Simulation summary

- Pd3 Se2 (#155): PBEsol V/N 18.3 Å³/atom